crystal, space group, functional, remark, result
RbNaSe, P4/nmm, LAK, -, hole conductivity effective mass (directional harmonic mean) 1.310 m0
orthorhombic Cs4KRb3Hg4Te4, P222, DFT (PBEsol), -, hole conductivity effective mass (directional harmonic mean) 0.689 m0; mixing energy relative to CsRbHgTe and CsKHgTe in the P4222 structure 2.268 meV atom⁻¹
triclinic Lu2ScCuO6, P-1, DFT (PBEsol), -, hole conductivity effective mass (directional harmonic mean) 1.235 m0; mixing energy relative to Lu3CuO6 and Sc3CuO6 in the P-1 structure -6.857 meV atom⁻¹
SiO2, Ibam, DFT (r2SCAN), doubtful, hole conductivity effective mass (directional harmonic mean) 3.323 m0